First-principles data

1. fluorinated ZnO(101̄0) surface of wurtzite, 11.9 F per nm², surface Zn atom (bonded to O and 2 F, and to O of the adsorbate; 0.3 Å below the adsorbate-free surface's top heavy atom) beside intact adsorbed hexafluoroacetylacetone (enol), adsorbate coverage of 0.75 per nm²: PBEsol ΔSCF on r2SCAN+rVV10 geometries (remark: its lab check passed, but had no case like this; the surface is metastable, as it has a lower form; its calibration, in a metal, may not carry over; at best metastable, as a reacted form is lower; a bond of the surface opens) core-level Zn 2p3/2 binding energy (from the vacuum level of the adsorbate-free surface, calibrated to one measured line) 1028.36 eV